rev-vdW-DF2 run on C14 MgIr2, neutral iridium vacancy (VIr) (12-fold site), 36-atom cell finished: electronic density of states near the Fermi level (within about 0.4 eV) = 0.714 states/eV per atom
GAM run on CuAgAl12 [C2/m, no. 12] finished: electronic density of states near the Fermi level (within about 0.4 eV) = 0.362 states/eV per atom
HISS run on VB3 [R-3m, no. 166] finished: electronic density of states near the Fermi level (within about 0.4 eV) = 0.130 states/eV per atom
MVS run on Ti2Nb4N3 [Cm, no. 8] finished: electronic density of states near the Fermi level (within about 0.4 eV) = 0.372 states/eV per atom
TASK run on YRhAu2 [I-4m2, no. 119] finished: electronic density of states near the Fermi level (within about 0.4 eV) = 0.347 states/eV per atom
HSEsol run on AgAu7CuSn2 [Cm] finished: electronic density of states near the Fermi level (within about 0.4 eV) = 0.261 states/eV per atom
GGA-PBEsol run on Ir3Rh5Sn4 [Pm, no. 6] finished: electronic density of states near the Fermi level (within about 0.4 eV) = 0.664 states/eV per atom, modulus of rigidity (Hill average) = 74.57 GPa, Hill-averaged Young's modulus = 201.1 GPa, ΔE_mix vs. Pnma Rh2Sn and Pnma Ir2Sn = 3.192 meV/atom, polycrystalline Poisson's ratio ν (Hill average) = 0.348, isotropic aggregate VP = 4.806 km s⁻¹
optB88-vdW run on HfZrN2 [P-6m2] finished: electronic density of states near the Fermi level (within about 0.4 eV) = 0.255 states/eV per atom